First-principles data

We ran r2SCAN+rVV10 on the reaction 1/2 H2(g) → H(surface) on H-terminated Si(110) (one H per top Si atom) with 1.6 H per nm² additionally adsorbed (cell area 1.25 nm²) (remark: this method missed its lab check on metals; a rebuilt layer, which a real surface needn't reach) and found that its average reaction energy from zero to this coverage is 0.20 eV.
We ran RPBE//r2SCAN+rVV10 on the reaction OH(surface) + HF(g) → F(surface) + H2O(g) on a-HfO2 surface after ligand exchange of 1.7 OH/nm² by F, starting from 6.7 OH/nm² (cell area 1.20 nm²) (remark: not checked against measurements; one patch of a glass that a learned potential made) and found that its average reaction energy from zero to this coverage is -0.69 eV and its mean reaction energy between 0.8 nm⁻² and this coverage is -0.59 eV.
When the reaction N(g) → N(surface) on initially bare Mo(100), after adsorbing 2.5 N per nm² (0.79 nm² cell) is calculated with r2SCAN+rVV10 (remark: this method missed its lab check; r2SCAN+rVV10's magnetism here may be an artefact), the average reaction energy from zero to this coverage is -7.44 eV.
We ran rev-vdW-DF2//r2SCAN+rVV10 on the reaction HF(g) → HF(surface, split or whole) on β-Si3N4(0001) terminated with 6.0 NH2 and 6.0 NH per nm², at an adsorbed HF coverage of 2.7 per nm² (cell area 1.50 nm²) (remark: not checked against measurements) and found that its average reaction energy from zero to this coverage is -1.13 eV and its mean reaction energy between 1.3 nm⁻² and this coverage is -1.24 eV.
When the reaction S(g) → S(surface) on Al(110) slab, initially bare, with S surface coverage of 8.9 atoms per square nanometre (cell area 0.90 nm²) is calculated with r2SCAN+rVV10 (remark: this method missed its lab check; a rebuilt layer, which a real surface needn't reach), the average reaction energy from zero to this coverage is -5.12 eV.
We ran rev-vdW-DF2//r2SCAN+rVV10 on the reaction N(g) → N(surface) on germanium (100) surface, initially bare with p(2×2) buckled dimers, with 12.5 × 10¹⁴ N atoms/cm² adsorbed (cell area 1.28 nm²) (remark: r2SCAN+rVV10 missed its lab check on metals; a rebuilt layer, which a real surface needn't reach) and found that its average reaction energy from zero to this coverage is -5.04 eV.
We ran RPBE//r2SCAN+rVV10 on the reaction H2S(g) → S(surface) + H2(g) on S-adsorbed NiAl(110) (θ = 13.0 S/nm², initially adsorbate-free surface) (cell area 0.92 nm²) (remark: r2SCAN+rVV10 missed its lab check; a rebuilt layer, which a real surface needn't reach) and found that its average reaction energy from zero to this coverage is -0.66 eV.
We ran r2SCAN+rVV10 on the reaction HCl(g) → HCl(surface, split or whole) on hydroxylated α-Al2O3(0001) (15.3 nm⁻² bridging OH) with 0.7 nm⁻² adsorbed HCl (cell area 1.37 nm²) (remark: not checked against measurements) and found that its average reaction energy from zero to this coverage is -1.04 eV.